Calculated properties

| formula | space group | case | functional | remark | CQ(⁵¹V) [MHz] |
|---|---|---|---|---|---|
| diamond cubic Si | - | interstitial vanadium atom, charge 0, spin 5/2, about Td symmetry, nucleus: V with 10 Si at 2.49 to 2.73 Å, part of the defect and with the most spin | DD-PBE0 on HSE06 geometries | not checked against measurements; the ground state is unsure | 0.00 |
| alpha-quartz SiO2 | P3_221 | substitutional vanadium impurity at the silicon site, charge 0, spin 1/2, about C2 symmetry, nucleus: V with 4 O at 1.76 to 1.77 Å, part of the defect and with the most spin | PBEsol on HSE06 geometries | not checked against measurements | 6.75 |